Q: What does SevenNet-l3i5 (machine-learned potential) give for orthorhombic SnPb4Te5 [Immm, orthorhombic] (remark: without LO-TO splitting)?
A: The highest-frequency Γ mode without LO–TO splitting is 113 cm⁻¹.

Q: What does GGA-PBEsol give for Y3ZnGa3Ge2 [P-62m] (remark: without LO-TO splitting)?
A: The highest-frequency Γ mode without LO–TO splitting is 210 cm⁻¹.

Task: estimate the GGA-PBEsol result for monoclinic HgCd4SeTe4 [Cm, monoclinic] (remark: doubtful: it relaxed to a cell whose proportions differ from the given one's by over 8%; without LO-TO splitting).
Answer: highest-frequency Γ mode without LO–TO splitting 179 cm⁻¹

Task: estimate the MACE-MPA-0 (machine-learned potential) result for trigonal CuIr4RuW2 [P3m1, trigonal] (remark: without LO-TO splitting).
Answer: highest-frequency Γ mode without LO–TO splitting 208 cm⁻¹

Q: What does PET-MAD-S 1.6 (machine-learned potential) give for orthorhombic Nb2Ta [Cmmm, orthorhombic] (remark: without LO-TO splitting)?
A: The highest-frequency Γ mode without LO–TO splitting is 183 cm⁻¹.

Task: estimate the BEEF-vdW result for orthorhombic Sn3ScMg2 [Cmmm, orthorhombic] (remark: without LO-TO splitting).
Answer: highest-frequency Γ mode without LO–TO splitting 202 cm⁻¹

Q: What does MACE-MPA-0 (machine-learned potential) give for trigonal ZrHf2C2N [P3m1, trigonal] (remark: without LO-TO splitting)?
A: The highest-frequency Γ mode without LO–TO splitting is 591 cm⁻¹.

Q: What does GGA-PBEsol give for hexagonal GaNiTa [P-6m2, hexagonal] (remark: without LO-TO splitting)?
A: The highest-frequency Γ mode without LO–TO splitting is 292 cm⁻¹.

Q: What does GGA-PBEsol give for tetragonal Fe4MnV5 [P4/mmm, tetragonal] (remark: without LO-TO splitting)?
A: The highest-frequency Γ mode without LO–TO splitting is 321 cm⁻¹.

Task: estimate the GGA-PBEsol result for cubic PdMoTiZr [F-43m, cubic] (remark: without LO-TO splitting).
Answer: highest-frequency Γ mode without LO–TO splitting 235 cm⁻¹

Q: What does Stillinger-Weber (force field) give for hexagonal Cd3SSeTe [P63mc, hexagonal] (remark: without LO-TO splitting)?
A: The highest-frequency Γ mode without LO–TO splitting is 351 cm⁻¹.

Q: What does PET-OMat-S (machine-learned potential) give for Ru2Co5 [R-3m] (remark: without LO-TO splitting)?
A: The highest-frequency Γ mode without LO–TO splitting is 254 cm⁻¹.

Q: What does MACE-MPA-0 (machine-learned potential) give for orthorhombic SnPdZr [Pnma, orthorhombic] (remark: doubtful: it relaxed to a cell whose proportions differ from the given one's by over 8%; without LO-TO splitting)?
A: The highest-frequency Γ mode without LO–TO splitting is 206 cm⁻¹.

Task: estimate the GGA-PBEsol result for tetragonal OsRb2O4 [I-42m, tetragonal] (remark: without LO-TO splitting).
Answer: highest-frequency Γ mode without LO–TO splitting 879 cm⁻¹

Q: What does GGA-PBEsol give for HfZrSn [P-62m] (remark: without LO-TO splitting)?
A: The highest-frequency Γ mode without LO–TO splitting is 222 cm⁻¹.

Task: estimate the Stillinger-Weber (force field) result for triclinic Hg2Cd3STe4 [P1, triclinic] (remark: without LO-TO splitting).
Answer: highest-frequency Γ mode without LO–TO splitting 342 cm⁻¹

Q: What does PET-OMat-S (machine-learned potential) give for Sr3As2 [P-3m1] (remark: doubtful: it relaxed to a cell whose proportions differ from the given one's by over 8%; without LO-TO splitting)?
A: The highest-frequency Γ mode without LO–TO splitting is 159 cm⁻¹.

Q: What does PET-OMAD-S (machine-learned potential) give for tetragonal InScSr [P4/nmm, tetragonal] (remark: without LO-TO splitting)?
A: The highest-frequency Γ mode without LO–TO splitting is 185 cm⁻¹.

Q: What does GGA-PBEsol give for monoclinic SnPd5 [C2/m, monoclinic] (remark: without LO-TO splitting)?
A: The highest-frequency Γ mode without LO–TO splitting is 215 cm⁻¹.

Q: What does PET-OMat-S+D3(BJ) (machine-learned potential) give for orthorhombic Al2In3P2As3 [Imm2, orthorhombic] (remark: without LO-TO splitting)?
A: The highest-frequency Γ mode without LO–TO splitting is 397 cm⁻¹.

Task: estimate the GGA-PBEsol result for rhombohedral TiZrHf2N4 [R-3m, rhombohedral] (remark: without LO-TO splitting).
Answer: highest-frequency Γ mode without LO–TO splitting 549 cm⁻¹

Q: What does EAM (force field) give for W4Mo3 [C2/m] (remark: without LO-TO splitting)?
A: The highest-frequency Γ mode without LO–TO splitting is 261 cm⁻¹.

Task: estimate the PET-MAD-S 1.6 (machine-learned potential) result for monoclinic RuLa2Ca [C2/m, monoclinic] (remark: without LO-TO splitting).
Answer: highest-frequency Γ mode without LO–TO splitting 179 cm⁻¹

Task: estimate the GGA-PBEsol result for rhombohedral Ni8Ta5 [R-3m, rhombohedral] (remark: without LO-TO splitting).
Answer: highest-frequency Γ mode without LO–TO splitting 381 cm⁻¹